Calculated properties

Calculations on BeZnSn2Sb4 [I-4] with HSE06 yield a theoretical band gap of 0.70 eV.
With full matrix elements in PBEsol, on HSE06's bands, we obtain for SrNd2O4 [Fd-3m] an electron mobility from full matrix elements of 80 cm²/(V s).